We ran r2SCAN on Nb3VTa2C6 in C2/m (+1.5% (100) biaxial strain) and found that its DOS within ~0.4 eV of EF is 0.391 states/eV per atom, its strain energy is 11.10 meV/atom and its average in-plane stress (tensile positive) is 10.64 GPa.